Simulation summary

compound  symmetry  functional  result
TiN  P6$_{3}$/mmc, no. 194  linear response in PBEsol  electron-phonon coupling parameter λ$_{el}$-ph 0.54
HfNF  R$\bar{3}$m, no. 166  r2SCAN+rVV10  ΔE$_{f}$ -2.9 eV/atom
LiCuCN2  Cmme  r2SCAN  atomic volume 13 A^3/atom
CrP2  C2/m  r2SCAN  total magnetic moment per atom 0.0 Bohr magnetons per atom